1. HfNiRhIn in F-43m: r²SCAN average Bader charge of Hf 1.65 e, average Bader charge of Ni -0.60 e, average Bader charge of Rh -1.31 e, average Bader charge of In 0.27 e